Computed values

We ran DFT (PBEsol) on PbZnSeTe (R3m) (at 2 GPa) and found that its electronic density of states near the Fermi level (within about 0.2 eV) is 0.132 states/eV per atom.